At the rVV10 level, Hf2Zr2S3Se5 (P3m1) (-1.5% biaxial strain in the (0001) plane) (remark: without LO-TO splitting) shows a top zone-centre optical mode of 316 cm-1.